{"formula": "CsNaK2I4", "sg": "P2/m", "xc": "LDA", "volume [Å³/atom]": 40.9}
{"formula": "LiZn₂GaS₄", "sg": "I4̄2m, no. 121", "case": "at 15 GPa", "xc": "HSE06", "volume [Å³/atom]": 16.8}
{"formula": "KAl₂NbO₆", "sg": "R3, no. 146", "xc": "OFR2", "volume [Å³/atom]": 10.5}
{"formula": "AlIn₃NPAs₂", "sg": "Amm2, no. 38", "xc": "r²SCAN", "volume [Å³/atom]": 22.5}
{"formula": "ZrTe₂", "sg": "R3̄m, no. 166", "case": "at 4.5 GPa", "xc": "SCAN+rVV10", "volume [Å³/atom]": 28.2}
{"formula": "CaRhSn5", "sg": "P4/mmm", "xc": "r²SCAN", "volume [Å³/atom]": 24.3}
{"formula": "Sr₂AgAuPSb", "sg": "Cm, no. 8", "xc": "PET-OMAD-S (machine-learned potential)", "volume [Å³/atom]": 25.1}
{"formula": "GaPbIO₆", "sg": "P312, no. 149", "xc": "r²SCAN", "volume [Å³/atom]": 13.9}